First-principles data

Task: estimate the DD-PBE0 on HSE06 geometries result for a Hf<sub>Al</sub>-N<sub>O</sub> pair in alpha-Al<sub>2</sub>O<sub>3</sub> (charge +1, spin 1/2, about C1 symmetry).
Answer: net spin on all the Al atoms 0.01 electrons, net spin on all the Hf atoms 0.01 electrons, net spin on all the N atoms 0.83 electrons and net spin on all the O atoms 0.14 electrons

Task: estimate the PBEsol on HSE06 geometries result for substitutional vanadium on the aluminum site in w-AlN (charge -1, spin 3/2, about C1 symmetry).
Answer: net spin on all the Al atoms 0.28 electrons, net spin on all the N atoms 0.33 electrons and net spin on all the V atoms 2.40 electrons

Task: estimate the HSE result for an Al<sub>Hf</sub>-Nb<sub>Hf</sub> pair in monoclinic HfO<sub>2</sub> (charge -1, spin 1/2, about C1 symmetry).
Answer: net spin on all the Al atoms 0.00 electrons, net spin on all the Hf atoms 0.04 electrons, net spin on all the Nb atoms 0.76 electrons and net spin on all the O atoms 0.20 electrons

Task: estimate the PBEsol on HSE06 geometries result for Al on Si's site next to Al on Si's site in Si2N2O (Cmc21) (charge 0, spin 1, about C1 symmetry).
Answer: net spin on all the Al atoms 0.00 electrons, net spin on all the N atoms 1.77 electrons, net spin on all the O atoms 0.22 electrons and net spin on all the Si atoms 0.01 electrons

Q: What does PBEsol on HSE06 geometries give for Al on Si's site next to interstitial Na in α-quartz SiO2 (P3221) (charge -1, spin 1/2, about C1 symmetry) (remark: this charge is never the stable one)?
A: The net spin on all the Al atoms is 0.00 electrons, the net spin on all the Na atoms is 0.01 electrons, the net spin on all the O atoms is 0.46 electrons and the net spin on all the Si atoms is 0.53 electrons.

Task: estimate the HSE result for an Al<sub>Ga</sub>-Ca<sub>Ga</sub> pair in beta-Ga<sub>2</sub>O<sub>3</sub> (C2/m) (charge 0, spin 1/2, on the Ga site with 6 O at a mean 2.00 Å and the Ga site with 6 O at a mean 2.00 Å, about C1 symmetry).
Answer: net spin on all the Al atoms -0.01 electrons, net spin on all the Ca atoms 0.00 electrons, net spin on all the Ga atoms -0.01 electrons and net spin on all the O atoms 1.02 electrons